With HSE06 band edges on the r2SCAN+rVV10 line-up, we obtain for a shorted capacitor of polar (Pca21) Hf0.5Zr0.5O2 (111) between Rh(111) electrodes (6 cation planes thick, ordered alloy, fcc Rh strained to fit the film, abrupt single-domain model, polarization counted from cubic fluorite, with 1/2 O added and 1/2 H added for each outermost cation at its top interface, polarized away from the top interface) (remark: this method missed its lab check) a φBn at the interface where P points from the electrode into the film of 2.70 eV, a φBn at the interface where P points from the film into the electrode of 2.64 eV, a hole barrier height for polarization directed away from the interface of 3.06 eV and a Schottky barrier for holes ΦBp (P toward the contact) of 3.13 eV.

Calculations on Y substituting for Al next to Hf substituting for Al (YAl–HfAl) in aluminum nitride (charge -1, spin 1, about Cs symmetry, nucleus: Al with 4 N at 1.82 to 1.90 Å, 5.47 Å from the atom with the most spin, mean of 2 alike) with PBEsol on HSE06 geometries yield an atomic spin population (Voronoi partitioning) of 0.009 electrons.

Calculations on Ti substituting for Si next to a Si-on-N antisite (TiSi–SiN) in β-silicon nitride (space group P6_3/m, no. 176) (charge +2, spin 3/2, on the N site with 3 Si at a mean 1.74 Å, about Cs symmetry, nucleus: Ti with 5 N at 2.34 to 2.75 Å and 3 Si at 2.56 to 2.66 Å, part of the defect and with the most spin) with HSE06 (remark: transition-metal guests' couplings missed their lab check; the ground state is unsure; the orbital term is left out, and may be large) yield an A_dip(⁴⁷Ti) (A∥ = A_iso + 2A_dip) of 0.95 MHz.

With LAK on r2SCAN geometries, we obtain for an O atom (neighbours Ga at 1.86 Å (which has 4 O), Ga at 1.89 Å (4 O), Ga at 2.00 Å (4 O); 2.62 Å from the defect) at an O vacancy (charge +1; the missing O was bonded to 2 Ga and 1 Zn; nearest metals Ga at 1.6 Å, Zn at 1.8 Å, Ga at 3.1 Å, Zn at 3.3 Å and Ga at 3.5 Å) in amorphous Ga-Zn oxide (Ga:Zn = 2:1) (remark: a learned potential made the glass; this form is never the stable one in HSE06) a s contribution to the local spin moment in the PAW sphere of 0.009 electrons and a l = 1 projected spin population in the atom's PAW augmentation sphere of 0.037 electrons.